Calculated properties

| formula | space group | case | method | remark | result |
|---|---|---|---|---|---|
| GeLa5Sn2 (010) | No. 55 | 19.0 Å thick layer | r2SCAN | - | mean distance to the nearest neighbour 3.127 Å; distance between the film's outermost nuclei 17.99 Å; shortest distance between two atoms 2.989 Å |
| CdO (111) | No. 223 | 7.2 Å thick layer | HSE06 | - | mean distance to the nearest neighbour 2.111 Å; distance between the film's outermost nuclei 5.399 Å; shortest distance between two atoms 2.059 Å |
| Ba2CoB2O6 | C2/m | (100) surface, 4.2 Å film | HSE06 | not the ground state | mean distance to the nearest neighbour 1.682 Å; distance between the film's outermost nuclei 3.768 Å; shortest distance between two atoms 1.359 Å |
| VW4Si3 | I4/mcm | (101) surface, 10.7 Å film | r2SCAN | - | mean distance to the nearest neighbour 2.507 Å; distance between the film's outermost nuclei 9.405 Å; shortest distance between two atoms 2.441 Å |
| KLiO2Zn (100) | No. 12 | 9.3 Å thick layer | HSE06 | - | mean distance to the nearest neighbour 2.072 Å; distance between the film's outermost nuclei 8.622 Å; shortest distance between two atoms 1.726 Å |
| S2Ti | No. 12 | 2D form, 3-layer | r2SCAN+D3(BJ) | - | mean distance to the nearest neighbour 2.416 Å; height between the outermost atoms 14.43 Å; mean spacing of the layers 5.808 Å |
| Ag2CuSbSe4 (100) | No. 121 | 14.3 Å thick layer | r2SCAN | - | mean distance to the nearest neighbour 2.491 Å; distance between the film's outermost nuclei 14.31 Å; shortest distance between two atoms 2.407 Å |
| perovskite CrO3Y (001) | - | 10.4 Å thick layer | r2SCAN | not the ground state | mean distance to the nearest neighbour 2.012 Å; distance between the film's outermost nuclei 9.537 Å; shortest distance between two atoms 1.897 Å |
| Br3CdTl (001) | No. 62 | 7.6 Å thick layer | HSE06 | - | mean distance to the nearest neighbour 2.825 Å; distance between the film's outermost nuclei 6.463 Å; shortest distance between two atoms 2.673 Å |
| AlCu4Ni2 (11-20) | No. 160 | 6.4 Å thick layer | r2SCAN | - | mean distance to the nearest neighbour 2.410 Å; distance between the film's outermost nuclei 5.731 Å; shortest distance between two atoms 2.324 Å |
| Cd4HgSSe4 (100) | No. 44 | 6.4 Å thick layer | HSE06 | - | mean distance to the nearest neighbour 2.578 Å; distance between the film's outermost nuclei 4.755 Å; shortest distance between two atoms 2.489 Å |
| Mg4ZrAg5 | P4/mmm | (110) surface, 8.9 Å film | r2SCAN | - | mean distance to the nearest neighbour 2.824 Å; distance between the film's outermost nuclei 7.170 Å; shortest distance between two atoms 2.773 Å |
| TiFeCuAl | F-43m | (110) surface, 16.6 Å film | PBEsol | - | mean distance to the nearest neighbour 2.489 Å; distance between the film's outermost nuclei 14.53 Å; shortest distance between two atoms 2.341 Å |
| CsCrSe2 | R-3m | (11-20) surface, 3.9 Å film | r2SCAN | - | mean distance to the nearest neighbour 2.745 Å; distance between the film's outermost nuclei 3.142 Å; shortest distance between two atoms 2.433 Å |
| Au3MgPd3 (10-11) | No. 176 | 7.6 Å thick layer | r2SCAN | - | mean distance to the nearest neighbour 2.692 Å; distance between the film's outermost nuclei 6.884 Å; shortest distance between two atoms 2.603 Å |
| Mg3ZrCu4 | R-3m | (10-10) surface, 6.4 Å film | r2SCAN | - | mean distance to the nearest neighbour 2.612 Å; distance between the film's outermost nuclei 5.270 Å; shortest distance between two atoms 2.463 Å |